Computed values

According to DFT-PBEsol, CGe2Si5 in P3m1 has an electronic density of states near the Fermi level (within about 0.2 eV) of 0.095 states/eV per atom.

At the DFT-HSE06 level, LiHTe in Ama2 shows a formation energy from the elements of -0.49 eV per atom.

At the DFT-r2SCAN level, Sc2YAlN4 in P3m1 shows a theoretical E_g of 2.25 eV.

At the DFT-r2SCAN level, BaNi2As2 in I4/mmm (on the lattice of BaRu2As2) shows a (ρλ)_c of 33.03 10⁻¹⁶ Ω m².

At the DFT-HSE06 level, ZrNbN2 in Pmmn shows a theoretical E_g of 0.00 eV.

According to DFT-HSE06, ordered Cd0.25Hg0.25Zn0.5Se in P3m1 (on the lattice of CdHgZn2S4) has a theoretical E_g of 1.45 eV.

At the DFT-PBEsol level, Sr3Ca3SnS8 in R-3m (+3% uniaxial strain along [11-20]) shows an atomic volume of 25.9 Å³/atom.

According to DFT-HSE06, CaLiLuIn in F-43m has an atomic volume of 26.4 Å³/atom.

At the WC level, MgZnSe2 in P-4m2 (+2.25% biaxial strain in the (001) plane) shows an atomic volume of 25.3 Å³/atom.

According to PET-OMAD-S+D3(BJ) (machine-learned potential), ordered Mg0.2Cd0.8Se0.2Te0.8 in R3m (remark: without LO-TO splitting) has a highest optical phonon frequency at Γ of 276 1/cm.

According to DFT-PBEsol, ordered In0.5Ga0.25Al0.25N in R3m has an atomic volume of 13.1 Å³/atom.

At the DFT-r2SCAN level, NaLuAs2O7 in C2 (remark: without LO-TO splitting) shows a highest optical phonon frequency at Γ of 916 1/cm.

At the DFT-r2SCAN level, Na2Hf2O5 in C2/m shows a lowest optical-branch frequency at the BZ center (negative for an imaginary mode) of 35.19 1/cm, a mean high-frequency relative permittivity of 2.903 and a direction-averaged n(0) of 1.704.

At the r2SCAN+D3(BJ) level, LuSbBr6 in C2 shows an atomic volume of 33.7 Å³/atom.

At the PET-OMat-S (machine-learned potential) level, Sc5FeSe6 in P-31m (remark: not the ground state) shows a formation energy from the elements of -1.37 eV per atom.

According to DFT-r2SCAN, Sr2Li2SSeF2 in P4mm has a lowest optical-branch frequency at the BZ center (negative for an imaginary mode) of 88.87 1/cm, a mean high-frequency relative permittivity of 3.647, a direction-averaged n(0) of 1.910 and a signed birefringence (n_ε − n_ω) of -0.097.